First-principles data

Cu replacing Al at the coincidence heterointerface of RuAl(110) and the Ti-terminated (111) face of TiN, on the most strongly compressed Al site, 1.64 nm²/solute, 13:21 matched surface cells, rotated 11.3°, TiN strained by 1.7%/-1.2% by r2SCAN meta-GGA (remark: not checked against measurements; an idealized interface, with no sites tried inside the TiN) -> segregation energy from a substitutional site in bulk RuAl (negative if bound) -0.14 eV
zinc-blende InAs (F-43m, #216), interstitial lithium (Li_{i}), defect charge +1, carrier-phonon scattering not included by r2SCAN + T-matrix and Boltzmann transport (remark: this method missed its lab check on dopants that give free carriers; the defect's scattering is probably a little low; the host's gap nearly or wholly closes in this functional) -> lattice thermal conductivity at 300 K (1e17 defects/cm³) 24.2 W/(m K), lattice thermal conductivity at 300 K (1e18 defects/cm³) 24.1 W/(m K), lattice thermal conductivity at 300 K (1e19 defects/cm³) 23.5 W/(m K), lattice thermal conductivity at 300 K (1e20 defects/cm³) 19.8 W/(m K), lattice thermal conductivity at 300 K (1e21 defects/cm³) 12.0 W/(m K)
tetragonal MoSi2 (I4/mmm, #139), tantalum dopant on a silicon site (Ta_{Si}) by RPBE (remark: not checked against measurements) -> formation energy relative to that of Ta's most stable site (extreme Mo-rich limit, where a native defect costs no energy) 0.00 eV, formation energy relative to that of Ta's most stable site (extreme Si-rich limit, where a native defect costs no energy) 6.52 eV, formation energy relative to that of Ta's most stable site (chemical potentials midway between their two extremes) 2.50 eV
a free-standing (111) film of 3 cation layers cut from polar orthorhombic (Pca21) Hf0.5Zr0.5O2, polar axis c, Hf and Zr in alternate planes, with 4 H2O taken up on each face and 1 × (H⁺ taken off on the positive face and H⁺ added on the negative face) per 45 Å² cell by HSE06 on r2SCAN+rVV10 geometries (remark: not checked against measurements; some molecules are loosely bound and turn easily; sensitive to the arrangement of H; the k-mesh can miss a band edge) -> ionisation energy (polarization's positive face) 6.98 eV, ionisation energy (polarization's negative face) 6.07 eV, electron affinity (polarization's positive face) 1.50 eV, electron affinity (polarization's negative face) 0.59 eV, theoretical band gap (counting any surface states) 5.48 eV
zinc- and vanadium-codoped wurtzite AlN, with 4.17% and 2.08% of cation sites occupied, respectively, stress-free, single Al45Zn2VN48 special quasirandom structure, collective polarization reversal through the hexagonal-BN-like intermediate by r2SCAN+rVV10 -> mean travel of the anions relative to the cations 1.179 Å, effective charge of an anion over its travel -2.97 e
hydroxylated ZrO2(-111) in the monoclinic phase, with 4.5 bridging OH/nm², inhibitor layer of butylphosphonic acid (bound by BuPO3H2 + OH* → PC4H10O3* + H2O), surface cell area 1.33 nm² by r2SCAN+rVV10 (remark: this method missed its lab check on layers' densities and losses) -> reaction energy per added molecule (from 0 to 0.8 per nm²) -1.85 eV, reaction energy per added molecule (from 0.8 to 1.5 per nm²) -2.26 eV, reaction energy per added molecule (from 1.5 to 2.3 per nm²) -2.48 eV, reaction energy per added molecule (from 2.3 to 3 per nm²) -1.22 eV, reaction energy per added molecule (from 3 to 3.8 per nm²) -1.28 eV, reaction energy per added molecule (from 3.8 to 4.5 per nm²) -1.44 eV
gas-phase ion-pair dissociation e⁻ + SiHBrI → SiHBr⁺ + I⁻ + e⁻ by CCSD(T)//ωB97X-D3(BJ) (remark: not checked against measurements) -> thermochemical threshold energy at 0 K 7.90 eV
CF4 on clean α-Al2O3(0001), non-dissociative adsorption, θ = 0.73 nm⁻² by ωB97M-V//r2SCAN+rVV10 (remark: not checked against measurements) -> adsorption energy (negative if bound) -0.42 eV
(110) face of bare tantalum, ordered monolayer of the phosphonic acid C4H11O3P (R-PO(OH)2 → RPO3H* + ½ H2, R = butyl), 5.21 × 10¹⁴ molecules/cm², 2 per cell by rev-vdW-DF2 (remark: not checked against measurements; a proton has passed between the heads, so the equation gives their average form) -> reaction energy per molecule (from the uncoated surface and the gas, negative if favourable) -3.08 eV, reaction energy per area (from the uncoated surface and the gas, negative if favourable) -16.1 eV/nm²
gas-phase reaction Ga(tfac)3 → Ga(tfac)2 + tfac, tfac: trifluoroacetylacetonato by r2SCAN-D4//PBE0-D3(BJ) (remark: not checked against measurements) -> bond dissociation enthalpy at 298 K 375.1 kJ/mol
bare Mo(110), ordered monolayer of the phosphonic acid C12H24F3O3P (R-PO(OH)2 → RPO3H* + ½ H2, R = 12,12,12-trifluorododecyl), 3.58 molecules per nm², 1 per cell by optB88-vdW on rev-vdW-DF2 geometries (remark: not checked against measurements) -> reaction energy per molecule (from the uncoated surface and the gas, negative if favourable) -4.21 eV
glassy HfSiO4, reaction Si-O + H2O → Si-OH + H-O of one molecule with one Si-O bond, scission of a representative 1.62 Å bond, with 4 O around the attacked silicon and 2 Si subtending 140° at the leaving oxygen by r2SCAN+rVV10 (remark: this method missed its lab check on reaction energies; a learned potential made the glass; other bonds change too; the search is unsure in glasses with a metal) -> free energy of reaction (each gas at 1 bar, 25 °C) 0.69 eV, free energy of reaction (each gas at 1 bar, 400 °C) 1.32 eV, free energy of reaction (each gas at 1 bar, 900 °C) 2.11 eV
GaF3(01-12) at its sixfold site, reaction Ga* + 3 F* + 2 HCl(g) → Ga vacancy + GaFCl2(g) + 2 HF(g) at a top Ga atom (originally bonded to 6 F), 2.01 nm² cell by RPBE//r2SCAN+rVV10 (remark: r2SCAN+rVV10 missed its lab check on which materials etch) -> overall reaction energy per atom removed 1.30 eV
dissociation of adsorbed AlHCl into AlCl* and H* on Al-terminated RuAl(100) by harmonic transition-state theory on optB88-vdW//rev-vdW-DF2 (remark: the same calculation in rev-vdW-DF2 missed its lab check on barriers) -> log10 of the forward rate constant in s⁻¹ (200 °C) 4.9, log10 of the forward rate constant in s⁻¹ (300 °C) 6.3, log10 of the forward rate constant in s⁻¹ (400 °C) 7.4, log10 of the backward rate constant in s⁻¹ (300 °C, per site at unit coverages) 10.5
a-GaZnO (Ga:Zn = 1:2), O atom (neighbours Zn at 1.97 Å (which has 4 O), Zn at 2.03 Å (4 O), Zn at 2.04 Å (4 O), Zn at 2.14 Å (4 O); H at 2.28 Å; 2.28 Å from the defect) with the most spin in its sphere at interstitial H (charge 0; as H on metal; nearest metals Zn at 1.7 Å, Zn at 1.8 Å, Zn at 1.9 Å, Zn at 2.8 Å and Zn at 3.5 Å) by HSE06 on r2SCAN geometries (remark: a learned potential made the glass; the structure isn't a minimum in HSE06; this form is never the stable one in HSE06) -> isotropic ¹⁷O hyperfine coupling -55.0 MHz, principal ¹⁷O hyperfine value (smallest in size) -14.0 MHz, principal ¹⁷O hyperfine value (middle in size) -15.0 MHz, principal ¹⁷O hyperfine value (largest in size) -137 MHz
interstitial O in amorphous In-Ga oxide (In:Ga = 1:5), at a site where it rests at charge 0 as a peroxide ion, with O bonded to Ga at 1.97 Å, Ga at 2.01 Å, and O bonded to Ga at 1.92 Å, Ga at 2.02 Å, Fermi level at the conduction band minimum, against ½O2 by r2SCAN meta-GGA (remark: a learned potential made the glass; not checked against measurements, and a related check on crystals missed; one site in one model) -> formation energy (charge 0) 0.82 eV, formation energy (charge -2) -1.32 eV
alpha-quartz SiO2, copper dopant on a silicon site (Cu_{Si}), charge 0, spin 3/2, about C2 symmetry, nucleus: O with 1 Si at 1.63 Å and 1 Cu at 1.78 Å, 1.78 Å from the atom with the most spin, mean of 2 alike by PBEsol on HSE06 geometries -> isotropic ¹⁷O hyperfine coupling a -16.3 MHz, axial ¹⁷O hyperfine coupling b (A∥ = a + 2b) -10.3 MHz, quadrupole coupling eQVzz/h of ¹⁷O -4.83 MHz, net spin on the atom (in its Voronoi cell) 0.405 electrons
NH(ads) on Si-terminated TiSi2(111), C54 phase by rev-vdW-DF2 -> shortest bond from adsorbate N to surface Si 1.78 Å, shortest bond from adsorbate N to surface Ti 2.17 Å, N-H bond length within the adsorbate 1.02 Å
B–Fe pair (neutral atoms, isolated), lowest state found, head-on (180° c.m. scattering), c.m. energies by scalar-relativistic MP2 (remark: not checked against measurements) -> distance of closest approach (at 30 eV) 0.872 Å, distance of closest approach (at 100 eV) 0.675 Å, distance of closest approach (at 300 eV) 0.4954 Å, distance of closest approach (at 1000 eV) 0.3126 Å, distance of closest approach (at 3000 eV) 0.1918 Å
AlN(10-10) with Al-NH2 and N-H surface groups, one on each top Al and N atom, reaction N-AlMe2* + NH3 → N-AlMe(NH2)* + CH4 (co-reactant's ligand exchange; following N-H* + AlMe3 → N-AlMe2* + CH4; the grafted Al is bonded to one N and one NH2 of the surface), 0.93 nm² supercell by rev-vdW-DF2//r2SCAN+rVV10 (remark: r2SCAN+rVV10 missed its lab check on barriers; a higher saddle may lie on the way) -> activation barrier (from the adsorbed state) 1.54 eV, transition-state energy (relative to the separated reactants) 1.20 eV, reverse barrier (from the adsorbed products) 1.91 eV
a-InGaO (In:Ga = 3:1), O atom (bonded to 2 In and 1 Ga at 1.85 to 2.14 Å), quenched structure 2, no defects by LAK on r2SCAN geometries (remark: such values missed their lab check; a learned potential made the glass) -> quadrupole coupling C_Q of ¹⁷O 3.46 MHz
the reaction Zr(N(CH3)2)4* → Zr(CH3NCH2)(N(CH3)2)3* + H* on Si-terminated ZrSi2(021) (axes c < a < b) by harmonic transition-state theory on r2SCAN+rVV10//rev-vdW-DF2 (remark: the same calculation in rev-vdW-DF2 missed its lab check on barriers) -> log10 of the forward rate constant in s⁻¹ (200 °C) 3.7, log10 of the forward rate constant in s⁻¹ (300 °C) 5.2, log10 of the forward rate constant in s⁻¹ (400 °C) 6.2, log10 of the backward rate constant in s⁻¹ (300 °C, per site at unit coverages) -3.7, log10 of the reaction probability per collision from the gas (300 °C) 0.0
bcc W(110) / D513 Ni2Al3(11-20) junction, stacking from bottom to top, 9:2 coincidence cell, strain ≤ 1.6%, close-packed rows rotated by 12° from one crystal to the next by PBEsol + spin-orbit coupling + Landauer transport (remark: the same calculation in r2SCAN missed its lab check on sharp joins of pure metals; an idealized interface) -> specific resistance 3.22 fΩ m², mean electron reflection probability (incident from the lower W) 70.3 %, mean electron reflection probability (incident from the upper Ni2Al3) 65.0 %, Landauer conductance per area 0.2098 ×10¹⁵ S/m²
orthorhombic Ni2Si (Pnma, #62), titanium dopant on a nickel site (Ti_{Ni}), Ni (4c), 1NN: Si, 2.32 Å by r2SCAN + defect scattering theory (remark: not checked against measurements) -> residual resistivity in the dilute limit (averaged over directions) 42.0 μΩ cm per at.%, residual resistivity in the dilute limit (along a) 42.3 μΩ cm per at.%, residual resistivity in the dilute limit (along b) 41.3 μΩ cm per at.%, residual resistivity in the dilute limit (along c) 42.4 μΩ cm per at.%
MeOH adsorbed on Si0.5Ge0.5(100)-(2×1), with one H on each dimer atom, non-dissociative adsorption, θ = 0.82 nm⁻² by RPA@PBEsol//r2SCAN+rVV10 (remark: not checked against measurements; one random arrangement of the alloy) -> adsorption energy (negative if bound) -0.22 eV
product complex of the gas-phase protolysis Pt(acac)2 + HCl → Pt(acac)Cl + Hacac, singlet; Hacac: acetylacetone (enol), acac: acetylacetonate by ωB97X-D3(BJ) -> entropy at 298 K and 1 bar relative to the separated reactants -124.5 J/(mol K), O-H distance (additional bond between the two reactants) 1.68 Å, O-H Mayer bond order (additional bond between the two reactants) 0.13, total Hirshfeld charge on the first reactant's atoms 0.16 e
gas-phase reaction [La(NEtMe)3]2 → 2 La(NEtMe)3 by PBE0-D3(BJ) (remark: not checked against measurements) -> dissociation enthalpy at 298 K 202.8 kJ/mol, reaction entropy at 298 K and 1 bar 205 J/(mol K)
amorphous InGaZnO_x (In/Ga/Zn molar ratio 5/1/6), O atom (bonded to 1 In, 1 Ga and 1 Zn; 2.92 Å from the defect) at an O vacancy holding two H (charge 0; as two H on metals; the missing O was bonded to 2 In and 1 Ga; nearest metals Ga at 1.8 Å, In at 2.1 Å, Zn at 3.0 Å, In at 3.2 Å and Zn at 3.4 Å) by r2SCAN meta-GGA (remark: such values missed their lab check; a learned potential made the glass; includes a lasting rearrangement of the glass) -> quadrupole coupling C_Q of ¹⁷O 4.71 MHz, field-gradient asymmetry η 0.32
gas-phase dissociation GaMe2(SiCl3)⁻ → GaMe(SiCl3)⁻ + CH3 by ωB97M-V//ωB97X-D3(BJ) (remark: not checked against measurements) -> dissociation energy at 0 K 1.87 eV
gas-phase reaction As(OMe)3 + H2O → As(OH)(OMe)2 + MeOH by ωB97M(2)//PBE0-D3(BJ) (remark: not checked against measurements) -> reaction enthalpy at 298 K 1.4 kJ/mol
monoclinic InGaZnO4 (P2/m, #10), oxygen–indium divacancy (Va_{O}–Va_{In}), Ga and Zn ordered in rows, charge 0, spin 1/2, on the In site with 6 O at a mean 2.19 Å and the O site with 3 In and 1 Zn at a mean 2.12 Å, about Cs symmetry, nucleus: Ga with 5 O at 1.87 to 2.16 Å, 3.71 Å from the atom with the most spin, mean of 2 alike by HSE06 hybrid DFT (remark: the isotropic part lacks core polarization) -> isotropic ⁶⁹Ga hyperfine coupling a -2.93 MHz, axial ⁶⁹Ga hyperfine coupling b (A∥ = a + 2b) 0.37 MHz
gaseous GeClBr3, name: tribromochlorogermane by r2SCAN-D4//ωB97X-D3(BJ) (remark: this method's mean absolute error is over its lab check's limit) -> vertical ionization energy 10.27 eV